First-principles data

the gas-phase ligand exchange Ni(Me-amd)2 + BH3 → NiH(Me-amd) + BH2N(C(CH3)(NCH3))(CH3), Me-amd: N,N'-dimethylacetamidinate by ωB97M-V//ωB97X-D3(BJ) (remark: not checked against measurements) → 298 K reaction enthalpy -3.7 kJ/mol, Gibbs free energy change for the reaction at 100 °C and 1 bar -27.9 kJ/mol, Gibbs free energy change for the reaction at 200 °C and 1 bar -35.2 kJ/mol, Gibbs free energy change for the reaction at 300 °C and 1 bar -42.7 kJ/mol, Gibbs free energy change for the reaction at 400 °C and 1 bar -50.3 kJ/mol
(101) surface of α-cristobalite SiO2 with 4.9 Q³ silanols per nm², reaction O-Al(OH)(OiPr)* + H2O → O-Al(OH)2* + iPrOH (co-reactant's ligand exchange; following O-H* + AlMe2(OiPr) → O-AlMe(OiPr)* + CH4 and then O-AlMe(OiPr)* + H2O → O-Al(OH)(OiPr)* + CH4; the grafted Al is bonded to one O and one OH of the surface), simulation cell of area 1.63 nm² by HSE06-D3(BJ)//r2SCAN+rVV10 with a ωB97M-V cluster correction (remark: r2SCAN+rVV10 missed its lab check on barriers) → ΔE‡ relative to the adsorbed reactants 0.42 eV, transition-state energy relative to the separated reactants -0.49 eV, reverse energy barrier from the product state before desorption 0.23 eV, overall energy barrier including desorption (largest rise from any state to a subsequent one) 1.09 eV
Cl interstitial in amorphous Ga-Zn-O (Ga:Zn = 1:2), charge -1, as a chloride ion, with Cl bonded to Zn at 2.35 Å, Zn at 2.42 Å, Zn at 2.55 Å by r²SCAN (remark: a learned potential made the glass) → ω_max of the defect (harmonic, host fixed) 286 cm-1, AIM charge q(Cl) of that atom -0.68 e
CHCHNH* → CHCHN* + H* on Co/Si-terminated CoSi2(110) by rev-vdW-DF2 (remark: this method missed its lab check) → forward activation barrier from the adsorbed reactant 1.43 eV